Computed values

single Ru adatom on W(110) with Zr in a quarter of its top layer by RPBE (remark: not checked against measurements; the added element's arrangement is assumed) -> surface migration energy by the hopping mechanism, easiest direction 1.700 eV